We ran r2SCAN meta-GGA on a Ga atom (bonded to 4 O; 3.81 Å from the defect) at an O vacancy holding one H (charge +1; as H on metal; the missing O was bonded to 2 Ga and 1 Zn; nearest metals Ga at 1.7 Å, Ga at 1.8 Å, Zn at 3.4 Å, Ga at 3.9 Å and In at 3.9 Å) in InGaZnO₄ (amorphous, low density, 5.24 g/cm³) (remark: not checked against measurements; a learned potential made the glass; without the cell's charged background, about 0.2 eV higher per unit of positive charge; with the core hole its sign may differ) and found that its initial-state contribution to the Ga 1s binding energy shift from the average over Ga atoms in the defect-free film is 0.11 eV and its change in the atom's initial-state Ga 1s binding energy on introducing the defect is 0.07 eV.
When a Mo atom (in ClMoO2; bonded to 2 O and Cl, and to O of the surface) of the adsorbed product of the step O-SiMe3* + MoO2Cl2 → O-MoO2Cl* + SiMe3Cl (earlier: SiMe3(NMe2) binds at O-H and loses NMe2 as HNMe2) on α-cristobalite SiO2(101) with 4.9 single silanols per nm² (coverage 0.61 per nm²) is calculated with r²SCAN ΔSCF on r²SCAN+rVV10 geometries (remark: its lab check passed, but had no case like this; its calibration, in a metal, may not carry over; the product may have lower forms; less sure, as electrons probably drifted into a level that the hole pulls down; functionals disagree widely; less sure for a transition metal in a compound), the Mo 3d5/2 BE (vs. E_vac of the adsorbate-free surface, one-point calibration to experiment) is 238.87 eV.